Within DFT-r2SCAN, Ce2Rh3PtSi4 (Ibam) is found to have an E_form of -1.11 eV/atom.
SrRe₄P₂ (Cmmm, orthorhombic) was studied in DFT-r2SCAN, where its E_form equals -0.49 eV/atom.
Within DFT-r2SCAN, Na₂PdP (R3m, rhombohedral) is found to have an E_form of -0.46 eV/atom.
RbTl2AlF6 (Immm) was studied in DFT-r2SCAN, where its E_form equals -2.95 eV/atom.
Ca₂CoO₂Br₂ (I4/mmm, tetragonal) was studied in r2SCAN+U+rVV10, where its E_form equals -2.27 eV/atom.
Ba₃Ge₂O₇ (C2, monoclinic) was studied in DFT-r2SCAN, where its E_form equals -2.58 eV/atom.
TlRuF₆ (R3̄m, rhombohedral) was studied in DFT-r2SCAN, where its E_form equals -2.08 eV/atom.
NbRe₂ (I4/mmm, tetragonal) was studied in DFT-r2SCAN, where its E_form equals -0.08 eV/atom.
Within DFT-r2SCAN, Li₂Mn₂OTe₂ (Cmcm, orthorhombic) is found to have an E_form of -1.16 eV/atom.
CaCo₂Ge₂ (I4/mmm, tetragonal) was studied in DFT-PBE, where its E_form equals -0.47 eV/atom.
Li₂EuAlO₄ (I4̄2m, tetragonal) was studied in DFT-r2SCAN, where its E_form equals -2.79 eV/atom.
Within r2SCAN+U, AgVF₇ (C2/m, monoclinic) is found to have an E_form of -2.29 eV/atom.
Cs₂CuBeF₆ (P2₁/m, monoclinic) was studied in DFT-r2SCAN, where its E_form equals -2.80 eV/atom.
AgLaO₃ (Pbcm, orthorhombic) was studied in DFT-PBE, where its E_form equals -1.81 eV/atom.
Within r2SCAN+D4, C₂H₄OBr₂ (P1̄, triclinic) (ISPIN = 1) is found to have an E_form of -0.26 eV/atom.
La₄PdO₇ (C2/m, monoclinic) was studied in r2SCAN+rVV10, where its E_form equals -3.25 eV/atom.
Within r2SCAN+rVV10, Mg₂CrV₂O₆ (C2, monoclinic) is found to have an E_form of -2.67 eV/atom.
Within DFT-r2SCAN, Nb₃Co₂Ga (Fd3̄m, cubic) is found to have an E_form of -0.15 eV/atom.
Within r2SCAN+U, CrWO₃F₃ (P1, triclinic) is found to have an E_form of -2.62 eV/atom.
Within r2SCAN+rVV10, CsRb2TaTe5 (P21) is found to have an E_form of -0.87 eV/atom.
Within DFT-r2SCAN, Hf₂TaB₄N (P6₃/mmc, hexagonal) is found to have an E_form of -1.15 eV/atom.
Ni2Ge (P-62m) was studied in DFT-r2SCAN, where its E_form equals -0.26 eV/atom. Experiment gives Ni2Ge (Pnma) a formation enthalpy of -110.1 kJ/mol.
Within DFT-r2SCAN, KYb(CO₃)₂ (C2/c, monoclinic) is found to have an E_form of -2.20 eV/atom.
Cs₄Tl₃Fe₂F₁₁ (I4/mmm, tetragonal) was studied in r2SCAN+U, where its E_form equals -2.50 eV/atom.
Within DFT-HSE06, KNaSO₄ (Cc, monoclinic) is found to have an E_form of -1.90 eV/atom.
Sm₂Rh₂Cd (P4/mbm, tetragonal) was studied in DFT-r2SCAN, where its E_form equals -0.69 eV/atom.
KLiAl2S4 (P21) was studied in r2SCAN+rVV10, where its E_form equals -1.42 eV/atom.
Within DFT-PBE, 10H-zinc sulfide is found to have an E_form of -0.82 eV/atom. When ZnS (sphalerite, F-43m) is measured, the formation enthalpy is -205.98 kJ/mol (298.15 K).
Within r2SCAN+rVV10, GdOsC₂ (Amm2, orthorhombic) is found to have an E_form of -0.12 eV/atom.
Within DFT-r2SCAN, Lu₃BBi (Pm3̄m, cubic) is found to have an E_form of -0.55 eV/atom.
Within r2SCAN+U, Na₂NiCoO₄ (P2/m, monoclinic) is found to have an E_form of -1.43 eV/atom.
Within DFT-r2SCAN, Rb₂PbThF₈ (Pm, monoclinic) is found to have an E_form of -3.51 eV/atom.